First-principles data

Formula  Space group  Method  Remark  ΔH_f [eV/atom]
GaNi2Y6  Immm  GGA-PBE  -  -0.37
MoNbTe4  P-6m2  GGA-PBE  doubtful: it includes the strain energy of another functional's geometry  -0.37